Computed values

| compound | symmetry | functional | atomic volume [A^3/atom] |
|---|---|---|---|
| Sc4In3GaN8 | Pm | PBEsol | 12 |